Pb3GeSn2 in P3m1 by LAK (remark: doubtful: it includes the strain energy of another functional's geometry) -> ΔH<sub>f</sub> 0.14 eV/atom
Al<sub>5</sub>Sn in Cmmm, no. 65 by SG4 -> ΔH<sub>f</sub> 0.06 eV/atom
Nb<sub>2</sub>FePtSn<sub>2</sub> in I-42d, no. 122 by HSE06 hybrid DFT -> ΔH<sub>f</sub> -0.27 eV/atom
monoclinic lutetium oxyfluoride by SevenNet-0 (machine-learned potential) -> ΔH<sub>f</sub> -3.97 eV/atom
MgSc<sub>2</sub>O in R3m, no. 160 by RPA@PBEsol (remark: doubtful: it includes the strain energy of another functional's geometry) -> ΔH<sub>f</sub> -1.49 eV/atom
TiTeSe<sub>2</sub>S<sub>2</sub> in P-1, no. 2 by rVV10 -> ΔH<sub>f</sub> -0.61 eV/atom
BaRuNiO6 in P312 by r2SCAN meta-GGA -> ΔH<sub>f</sub> -1.46 eV/atom
Zn<sub>4</sub>SSe<sub>2</sub>Te in R3m, no. 160 by PBEsol+D3(BJ) -> ΔH<sub>f</sub> -0.48 eV/atom
HfZrS<sub>3</sub>Te in P3m1, no. 156 by optB86b-vdW (remark: doubtful: it includes the strain energy of another functional's geometry) -> ΔH<sub>f</sub> -1.51 eV/atom
SnPdTe3S in Cm by PET-OMat-S (machine-learned potential) (remark: doubtful: it includes the strain energy of another functional's geometry) -> ΔH<sub>f</sub> -0.15 eV/atom
Ba2LaVO6 in Fm-3m by DFT (PBEsol) -> ΔH<sub>f</sub> -2.95 eV/atom
Ba<sub>3</sub>NP in P6<sub>3</sub>/mmc, no. 194 by r2SCAN meta-GGA -> ΔH<sub>f</sub> -0.93 eV/atom
In<sub>4</sub>AuSb<sub>5</sub> in I-4, no. 82 by r2SCAN meta-GGA -> ΔH<sub>f</sub> -0.12 eV/atom
Sc<sub>4</sub>In<sub>2</sub>O in I4/mmm, no. 139 by r2SCAN+rVV10 -> ΔH<sub>f</sub> -1.30 eV/atom
BaSrScSbO<sub>6</sub> in Cm, no. 8 by GAM -> ΔH<sub>f</sub> -2.38 eV/atom
PbHg<sub>4</sub>Te<sub>5</sub> in Imm2, no. 44 by DFT (PBEsol) -> ΔH<sub>f</sub> -0.12 eV/atom
copper silver vanadium oxide CuAgV2O6 in R3, no. 146 by DFT-LDA -> ΔH<sub>f</sub> -1.92 eV/atom
Sb<sub>3</sub>Al<sub>2</sub>P<sub>3</sub>As<sub>2</sub> in Imm2, no. 44 by MS2 (remark: doubtful: it includes the strain energy of another functional's geometry) -> ΔH<sub>f</sub> 0.02 eV/atom
BaAuSn in P6<sub>3</sub>/mmc, no. 194 by DFT (PBEsol) -> ΔH<sub>f</sub> -0.69 eV/atom
ScSbSe in I4/mmm, no. 139 by r2SCAN-L -> ΔH<sub>f</sub> -1.08 eV/atom
Hf2TaN3 in Immm by r2SCAN+SOC (remark: doubtful: it includes the strain energy of another functional's geometry) -> ΔH<sub>f</sub> -1.58 eV/atom
LaInGaAl2 in Cmcm by BEEF-vdW -> ΔH<sub>f</sub> -0.32 eV/atom
α-potassium bifluoride by PET-MAD-S 1.6 (machine-learned potential) -> ΔH<sub>f</sub> -2.44 eV/atom; vs experimental value: formation enthalpy = -920 kJ/mol (298 K)
Ag<sub>6</sub>As<sub>2</sub>O<sub>6</sub>SeS in R3, no. 146 by DFT (PBEsol) -> ΔH<sub>f</sub> -0.31 eV/atom